First-principles data

Q: What does r2SCAN meta-GGA give for interstitial O at the coincidence interface of C54 TiSi2(001) with bcc Ta(110) (most stable site, one solute atom per 1.18 nm², matched at 6:15 surface cells, rotated by 10.7°, Ta strained by 1.6% and 0.2%, with a the shortest axis and c the longest) (remark: an idealized interface, with no sites tried inside the Ta)?
A: The smallest O-Ta spacing around the O solute is 2.03 Å, the smallest O-Ti spacing around the O solute is 2.36 Å, the Bader charge of the O solute is -1.42 e and the Voronoi volume of the O solute is 10.5 Å^3.

Q: What does r2SCAN meta-GGA give for O segregant at the Ta-terminated Ir(111)/WC-type TaN(0001) coincidence interface (most stable site, one solute atom per 1.02 nm², matched at 16:13 surface cells, rotated by 13.9°, TaN strained by 2.7% and 2.7%) (remark: an idealized interface, with no sites tried inside the TaN)?
A: The smallest O-Ta spacing around the O solute is 1.97 Å, the smallest O-N spacing around the O solute is 2.51 Å, the Bader charge of the O solute is -1.23 e, the magnetic moment of the O solute (Hirshfeld) is 0.00 μ_B and the Voronoi volume of the O solute is 11.1 Å^3.